Calculated properties

* Th3C2O (Immm), gap: HSE06: Meep, on r2SCAN+rVV10 mask-induced best-focus difference between two pitches 7.2 nm, dense L/S contrast of the mask 99.7 %
* anti-CdI2-type Ti2O (P-3m1): Meep, on r2SCAN+D4 WGP ER (λ = 248 nm) 22.7 dB, wire-grid transmittance T at λ = 248 nm 49 %
* triclinic BaSi7P10 (P1, no. 1): a model fitted to full electron-phonon transport (PBEsol, on bands fitted to HSE06's, with spin-orbit coupling) (remark: not converged) maximum p-type power factor (direction-averaged, from a model fitted to full matrix elements) 5.6 μW/(cm K²)
* cubic copper hafnium telluride Cu4HfTe4 (P-43m, no. 215): r2SCAN+rVV10 E_f -0.32 eV per atom